Q: What does PBEsol give for AgCu3 (space group Pmmm, no. 47)?
A: The density of states N(E) averaged over approximately EF ± 0.2 eV is 0.306 states/eV per atom, the ħω_p (directional average) is 8.451 eV and the ⟨ρλ⟩ (orientational average) is 7.619 10⁻¹⁶ Ω m².

Q: What does WC give for V2MnRu3 (space group P4/mmm, no. 123) (remark: not the ground state)?
A: The magnetization M is 0.7 μB/atom.

Q: What does PBEsol give for Zr2Al (space group I4/mmm, no. 139) (same cell size and shape as Ti2Al)?
A: The density of states N(E) averaged over approximately EF ± 0.2 eV is 0.741 states/eV per atom, the avg. Fermi velocity vF is 4.334 10⁵ m/s, the ħω_p (directional average) is 5.305 eV, the bare in-plane plasma frequency ωp,ab is 5.917 eV, the ωp ∥ c is 3.794 eV and the ⟨ρλ⟩ (orientational average) is 8.890 10⁻¹⁶ Ω m².

Q: What does PET-OMat-S (machine-learned potential) give for InGa2BP3Sb (space group Amm2, no. 38)?
A: The shear modulus (VRH average) is 42.49 GPa, the E_VRH is 106.0 GPa, the largest normal-mode wavenumber at the simulation cell's Brillouin-zone center is 594.7 cm⁻¹, the E_mix (ref. In3BP3Sb and Ga3BP3Sb, both Amm2) is 1.419 meV/atom, the ν (Hill average) is 0.247 and the empirical-model Hv is 6.416 GPa.

Q: What does LDA give for NaBeP (space group P-6m2)?
A: The mean atomic volume is 16 Å³ per atom.

Task: estimate the LDA result for Sr3BPO3 (space group P63/mmc, no. 194).
Answer: theoretical band gap 2.1 eV

Q: What does PET-OMAD-S (machine-learned potential) give for TaNb2N3 (space group R32, no. 155)?
A: The elastic constant C44 is 189.1 GPa, the ν (Hill average) is 0.237, the longitudinal wave speed cL in a polycrystal is 7.261 km s⁻¹, the polycrystalline shear wave velocity is 4.263 km s⁻¹ and the Debye characteristic temperature from elastic data is 639.3 K.

Q: What does GW (G₀W₀@r²SCAN) give for ordered Mg0.25Cd0.75Te (space group P3m1, no. 156)?
A: The theoretical band gap is 2.1 eV.

Q: What does HSE06 give for ordered Cd0.25Zn0.75Se0.75Te0.25 (space group Cm, no. 8) (+3% [001] uniaxial strain)?
A: The maximum first-shell Te–neighbour separation r_max is 2.753 angstrom and the average transverse strain is -0.866 %.

Task: estimate the PBEsol result for Ag3Cu (space group P4/mmm, no. 123).
Answer: product of resistivity and electron mean free path in the ab plane 8.097 10⁻¹⁶ Ω m² and c-axis resistivity scaling figure of merit (ρ0λ) 9.310 10⁻¹⁶ Ω m²

Q: What does TM give for Ag3SO4F (space group P-43m)?
A: The effective mass of electrons is 0.41 m0.

Q: What does HSE06 give for NbMn4In (space group F-43m, no. 216)?
A: The theoretical band gap is 0.0 eV.